Within r2SCAN+rVV10, the reaction Se-Se + H2O → Se-OH + H-Se of one molecule with one Se-Se bond in amorphous As2Se3 (at one 2.37 Å bond picked as typical, with the attacked Se bonded to 1 Se and 1 As, and the leaving Se to 1 Se and 1 As at an angle of 101° to the bond, with the molecule beside it, before it reacts) (remark: a learned potential made the glass) is found to have a d(Se_attacked–Se_leaving) of 2.33 Å, an interatomic distance from the attacked Se center to the O of the reacting molecule of 3.92 Å, a distance between the attacking molecule's oxygen and the transferring hydrogen of 0.98 Å and a separation between the departing selenium and the hydrogen being transferred of 2.36 Å.